| Formula | Space group | System | Theory | Nearest-neighbour S–Ru distance, charge state +2 [angstrom] | S off-site displacement, q = +2 [angstrom] | Nearest-neighbour S–Ru distance, charge state +1 [angstrom] | S off-site displacement, q = +1 [angstrom] |
|---|---|---|---|---|---|---|---|
| FeSi-type RuSi | P213 | S on Si's site | HSE06 | 2.28 | 0.09 | 2.28 | 0.10 |